Simulation summary

Compound, Case, Theory, Remark, Result
"interfacial As dangling bond backed by two Ga and one Al, with H added, in Al₂O₃ on As-terminated GaAs(001)", "1.0 Å from interface 2 on the GaAs side, bottom As-terminated GaAs(001) surface in contact with Al₂O₃", HSE06, one site in one model; this method missed its lab check, isotropic As-75 hyperfine coupling of the atom with the most spin (charge state +1) 820.9 MHz
"regular As–As bond with a single additional S atom, near the Al₂O₃/As-terminated In₀.₅Ga₀.₅As(001) interface", "interface 1 (Al₂O₃ on the upper As-terminated In₀.₅Ga₀.₅As(001) face), 1.2 Å into the In₀.₅Ga₀.₅As", HSE06, one site in one model; this method missed its lab check, isotropic As-75 hyperfine coupling of the atom with the most spin (charge state -1) 615.3 MHz